Computed values

1. gas-phase dissociation InBr3(NCMe)⁻ (in loosely held pieces) → InBr2(NCMe) + Br⁻, NCMe: acetonitrile: ωB97M-V//ωB97X-D3(BJ) (remark: not checked against measurements) dissociation energy D_0 2.19 eV
2. the gas-phase dissociation HOBr⁺ → OH + Br⁺: ωB97M-V//ωB97X-D3(BJ) (remark: not checked against measurements) dissociation energy D_0 3.27 eV
3. gas-phase dissociation GeCl2(NMe3)⁺ → GeCl(NMe3) + Cl⁺: ωB97M-V//ωB97X-D3(BJ) (remark: not checked against measurements) dissociation energy D_0 8.96 eV
4. SbBr$_{3}$⁻ + O dissociation channel of isolated SbOBr$_{3}$⁻: ωB97M-V//ωB97X-D3(BJ) (remark: not checked against measurements) dissociation energy D_0 3.43 eV
5. Ru(CO)$_{2}$⁺ → Ru(CO)⁺ + CO (gas phase): ωB97M-V//ωB97X-D3(BJ) (remark: not checked against measurements; unsure, as CCSD(T) disagrees) dissociation energy D_0 1.71 eV
6. cleavage of an isolated S(OH)⁺ ion into OH⁺ and a neutral sulfur atom: ωB97M-V//ωB97X-D3(BJ) (remark: not checked against measurements) dissociation energy D_0 6.93 eV
7. GeH$_{2}$I⁺ → I⁺ + GeH$_{2}$ in the gas phase: ωB97M-V//ωB97X-D3(BJ) (remark: not checked against measurements) dissociation energy D_0 4.33 eV
8. gas-phase dissociation SiHEt2⁻ → SiEt2⁻ + H: ωB97M-V//ωB97X-D3(BJ) (remark: not checked against measurements) dissociation energy D_0 3.35 eV
9. F loss from BF(NH$_{2}$)⁺ to give B(NH$_{2}$)⁺ in the gas phase: ωB97M-V//ωB97X-D3(BJ) (remark: not checked against measurements) dissociation energy D_0 7.45 eV
10. gas-phase dissociation Ru(EtCp)2⁺ → Ru(EtCp) + EtCp⁺: ωB97M-V//ωB97X-D3(BJ) (remark: not checked against measurements; a ground state's spin is unsure) dissociation energy D_0 6.96 eV
11. gas-phase dissociation SnCl2(OEt)⁻ → SnCl2 + OEt⁻: ωB97M-V//ωB97X-D3(BJ) (remark: not checked against measurements) dissociation energy D_0 3.55 eV
12. breakup of the free negative ion WCl$_{2}$Br$_{2}$⁻ into WClBr$_{2}$ and Cl⁻ fragments: ωB97M-V//ωB97X-D3(BJ) (remark: not checked against measurements) dissociation energy D_0 2.63 eV
13. gas-phase dissociation ZnEt(OH)⁺ → Zn(OH) + C2H5⁺: ωB97M-V//ωB97X-D3(BJ) (remark: not checked against measurements) dissociation energy D_0 1.64 eV
14. breakup of the free negative ion CH$_{3}$CHF⁻ into CH$_{3}$CH and F⁻ fragments, parent molecule: 1-fluoroethyl radical: ωB97M-V//ωB97X-D3(BJ) (remark: not checked against measurements; a ground state's spin is unsure) dissociation energy D_0 2.00 eV
15. the gas-phase dissociation Co(CO)2(NO)(OH2)⁻ (in loosely held pieces) → Co(CO)2(OH2) + NO⁻: ωB97M-V//ωB97X-D3(BJ) (remark: not checked against measurements; spin-contaminated) dissociation energy D_0 3.00 eV
16. the gas-phase dissociation IrOF4⁻ → IrF4 + O⁻: ωB97M-V//ωB97X-D3(BJ) (remark: not checked against measurements; unsure, as CCSD(T) disagrees) dissociation energy D_0 5.61 eV
17. the gas-phase dissociation GaMe(OSiMe3)⁻ → Ga(OSiMe3) + CH3⁻: ωB97M-V//ωB97X-D3(BJ) (remark: not checked against measurements) dissociation energy D_0 2.32 eV
18. loss of SiH$_{3}$⁺ from gaseous GeH$_{3}$(SiH$_{3}$)⁺ to leave neutral GeH$_{3}$: ωB97M-V//ωB97X-D3(BJ) (remark: not checked against measurements) dissociation energy D_0 1.66 eV
19. the gas-phase dissociation GaMeBr2⁺ → GaBr2 + CH3⁺: ωB97M-V//ωB97X-D3(BJ) (remark: not checked against measurements) dissociation energy D_0 3.04 eV
20. the gas-phase dissociation MoO2Cl2(NHMe2)⁻ → MoO2Cl(NHMe2)⁻ + Cl: ωB97M-V//ωB97X-D3(BJ) (remark: not checked against measurements; far from the other functionals) dissociation energy D_0 4.22 eV
21. gas-phase dissociation AlMe(NEt2)⁻ → AlMe + NEt2⁻: ωB97M-V//ωB97X-D3(BJ) (remark: not checked against measurements) dissociation energy D_0 2.61 eV
22. gas-phase dissociation TeHMe⁻ (in loosely held pieces) → TeMe + H⁻: ωB97M-V//ωB97X-D3(BJ) (remark: not checked against measurements; the ion is at best metastable) dissociation energy D_0 1.77 eV
23. gas-phase dissociation CuCl(thf)⁺ → CuCl + THF⁺, thf: tetrahydrofuran: ωB97M-V//ωB97X-D3(BJ) (remark: not checked against measurements; the double hybrid and the other functionals disagree) dissociation energy D_0 2.14 eV
24. gas-phase dissociation SnMe3(CH2Ph)⁺ → SnMe3⁺ + CH2Ph: ωB97M-V//ωB97X-D3(BJ) (remark: not checked against measurements) dissociation energy D_0 1.39 eV